Al6Ni3Pt2Ti in #38, +2.25% uniaxial strain parallel to [100] by rMS-RPBEl (remark: doubtful: the average over energy may be far from the value at the Fermi level itself, and can even change the other way) -> electronic density of states near the Fermi level (within about 0.4 eV) 0.451 states/eV per atom